Within r²SCAN, Al5P3Sb2 in R3m (-4.5% biaxial strain in the (10-10) plane, other dimensions held) is found to have a mean nearest-neighbour distance of 2.372 Å, a shortest P–neighbor distance in the first coordination shell of 2.293 Å and a distance from phosphorus to the furthest atom in its first coordination sphere of 2.399 Å.

CdGa2Se4 in P-42m (on the lattice of CdGa2S4) was studied in r²SCAN, where its mean nearest-neighbour distance equals 2.397 Å and its avg. NN distance at the Se site (3 neighbors) equals 2.428 Å.

Zn4SSe2Te in Pmm2 (+1.2% shear strain between [100] and [010]) was studied in HSE, where its mean nearest-neighbour distance equals 2.463 Å, its shortest Te–neighbor distance in the first coordination shell equals 2.609 Å and its distance from tellurium to the furthest atom in its first coordination sphere equals 2.611 Å.

ZrGe2C3 in Imm2 (on the lattice of ZrSi2C3) was studied in r²SCAN, where its mean nearest-neighbour distance equals 1.950 Å and its avg. NN distance at the Ge site (4 neighbors) equals 1.929 Å.

Within r²SCAN, Cs2GeCl5I in I4mm (+1.5% biaxial strain in the (110) plane, other dimensions held) is found to have a mean nearest-neighbour distance of 2.686 Å, a shortest Cl–neighbor distance in the first coordination shell of 2.293 Å and a distance from chlorine to the furthest atom in its first coordination sphere of 2.336 Å.

Within r²SCAN, Co2IrSi3 in P4/mmm (on the lattice of Ru2IrSi3) is found to have a mean nearest-neighbour distance of 2.521 Å and an avg. NN distance at the Co site (8 neighbors) of 2.506 Å.

InAl4P5 in Imm2 (+4.5% shear strain between [100] and [001]) was studied in r²SCAN, where its mean nearest-neighbour distance equals 2.376 Å, its shortest Al–neighbor distance in the first coordination shell equals 2.357 Å and its distance from aluminum to the furthest atom in its first coordination sphere equals 2.416 Å.

BaMn2Sb2 in I4/mmm (+3% uniaxial strain along [100], other dimensions held) was studied in GGA-PBEsol (remark: not the ground state), where its mean nearest-neighbour distance equals 2.848 Å, its shortest Sb–neighbor distance in the first coordination shell equals 2.656 Å and its distance from antimony to the furthest atom in its first coordination sphere equals 2.670 Å.

Within r²SCAN, BaPd2Si in R-3m (on the lattice of BaPd2Ga) is found to have a mean nearest-neighbour distance of 2.755 Å and an avg. NN distance at the Si site (6 neighbors) of 2.591 Å.

Within r²SCAN, V2NbSi2 in P4/mbm (on the lattice of Ti2NbSi2) is found to have a mean nearest-neighbour distance of 2.526 Å and an avg. NN distance at the V site (6 neighbors) of 2.617 Å.

Within r²SCAN, β-Si3N4 in P63/m (+1.12% shear strain between [0001] and [1-100]) is found to have a mean nearest-neighbour distance of 1.732 Å, a shortest N–neighbor distance in the first coordination shell of 1.729 Å and a distance from nitrogen to the furthest atom in its first coordination sphere of 1.737 Å.

Within GGA-PBEsol, Ru4NiPdAl4 in Amm2 (-1.5% uniaxial strain along [001], other dimensions held) is found to have a mean nearest-neighbour distance of 2.531 Å, a shortest Al–neighbor distance in the first coordination shell of 2.507 Å and a distance from aluminum to the furthest atom in its first coordination sphere of 2.554 Å.

Within r²SCAN, K3InBr4 in I4/mmm (+3.6% biaxial strain in the (001) plane, other dimensions held) is found to have a mean nearest-neighbour distance of 3.310 Å, a shortest In–neighbor distance in the first coordination shell of 3.320 Å and a distance from indium to the furthest atom in its first coordination sphere of 3.423 Å.

TiPt2 in I4/mmm (on the lattice of HfPt2) was studied in r²SCAN, where its mean nearest-neighbour distance equals 2.742 Å and its avg. NN distance at the Ti site (10 neighbors) equals 2.828 Å.

Within r²SCAN, Sr3Sc2O5Se in P4/mmm (on the lattice of Sr3Sc2O5Te) is found to have a mean nearest-neighbour distance of 2.343 Å and an avg. NN distance at the Se site (22 neighbors) of 3.754 Å.

Within r²SCAN, chalcopyrite AgAlS2 (+2.4% biaxial strain in the (110) plane, other dimensions held) is found to have a mean nearest-neighbour distance of 2.361 Å, a shortest Ag–neighbor distance in the first coordination shell of 2.602 Å and a distance from silver to the furthest atom in its first coordination sphere of 2.627 Å.

Within HSE, Rb3NaAuICl2 in Pm (+2.25% shear strain between [100] and [010]) is found to have a mean nearest-neighbour distance of 3.177 Å, a shortest Rb–neighbor distance in the first coordination shell of 3.235 Å and a distance from rubidium to the furthest atom in its first coordination sphere of 3.710 Å.

Within r²SCAN, MoCu in P4/mmm (on the lattice of MoIr) is found to have a mean nearest-neighbour distance of 2.753 Å and an avg. NN distance at the Cu site (12 neighbors) of 2.756 Å.

Within r²SCAN, BaRh2Sn in R-3m (+1.5% uniaxial strain along [0001], other dimensions held) is found to have a mean nearest-neighbour distance of 2.798 Å, a shortest Ba–neighbor distance in the first coordination shell of 3.195 Å and a distance from barium to the furthest atom in its first coordination sphere of 3.195 Å.

Within GGA-PBEsol, AgVO3 in R-3c (on the lattice of AgTaO3) is found to have a mean nearest-neighbour distance of 2.083 Å and an avg. NN distance at the V site (6 neighbors) of 1.965 Å.

Within r²SCAN, Cu (+5.4% shear strain between [001] and [110]) is found to have a mean nearest-neighbour distance of 2.482 Å, a shortest Cu–neighbor distance in the first coordination shell of 2.482 Å and a distance from copper to the furthest atom in its first coordination sphere of 2.578 Å.

Within r²SCAN, YTiAg4 in Cmmm (on the lattice of YScAg4) is found to have a mean nearest-neighbour distance of 2.926 Å and an avg. NN distance at the Ti site (10 neighbors) of 2.984 Å.

In2Al4N3As3 in P3m1 (on the lattice of Ga2Al4N3As3) was studied in r²SCAN, where its mean nearest-neighbour distance equals 2.080 Å and its average In-site bond length (first coordination sphere) equals 2.135 Å.

TaNbAsP in Pc (+1.5% biaxial strain in the (010) plane, other dimensions held) was studied in r²SCAN, where its mean nearest-neighbour distance equals 2.579 Å, its shortest P–neighbor distance in the first coordination shell equals 2.569 Å and its distance from phosphorus to the furthest atom in its first coordination sphere equals 2.645 Å.

ZrVRu2 in P4/mmm (on the lattice of ZrTaRu2) was studied in GGA-PBEsol, where its mean nearest-neighbour distance equals 2.703 Å and its avg. NN distance at the V site (8 neighbors) equals 2.637 Å.

HfNiRhIn in F-43m (on the lattice of HfRuRhIn) was studied in r²SCAN, where its mean nearest-neighbour distance equals 2.779 Å and its avg. NN distance at the Ni site (8 neighbors) equals 2.779 Å.

Within GGA-PBEsol, FeIr3 in P4/mmm (+2.25% biaxial strain in the (001) plane, other dimensions held) is found to have a mean nearest-neighbour distance of 2.693 Å, a shortest Ir–neighbor distance in the first coordination shell of 2.693 Å and a distance from iridium to the furthest atom in its first coordination sphere of 2.723 Å.

Within r²SCAN, wurtzite BeO in P6_3mc (+2% biaxial strain in the (10-10) plane, other dimensions held) is found to have a mean nearest-neighbour distance of 1.653 Å, a shortest Be–neighbor distance in the first coordination shell of 1.653 Å and a distance from beryllium to the furthest atom in its first coordination sphere of 1.681 Å.

AuAs in Imma (on the lattice of AuP) was studied in GGA-PBEsol, where its mean nearest-neighbour distance equals 2.305 Å and its avg. NN distance at the As site (4 neighbors) equals 2.325 Å.

Within GGA-PBEsol, W3V in Cmcm (on the lattice of Nb3V) is found to have a mean nearest-neighbour distance of 2.740 Å and an avg. NN distance at the W site (14 neighbors) of 2.959 Å.

Within r²SCAN, Mn3Co in Pm-3m (on the lattice of Mn3Ir) is found to have a mean nearest-neighbour distance of 2.766 Å and an avg. NN distance at the Co site (12 neighbors) of 2.766 Å.

Within r²SCAN, chalcopyrite CuInS2 (-3% biaxial strain in the (100) plane, other dimensions held) is found to have a mean nearest-neighbour distance of 2.304 Å, a shortest S–neighbor distance in the first coordination shell of 2.255 Å and a distance from sulfur to the furthest atom in its first coordination sphere of 2.452 Å.